First-principles data

We ran PBEsol+SOC on MnCo2Al in Fm-3m (+1.5% biaxial strain in the (001) plane, other dimensions held) and found that its total magnetic moment per atom is 1.01 μB per atom. Experimentally, unstrained MnCo2Al (Fm-3m) has a saturation moment per atom of 1 μB.
We ran vdW-DF3-opt1 on Ga4AlP2As3 in Imm2 and found that its mh* (harmonic average over directions) is 0.152 mₑ.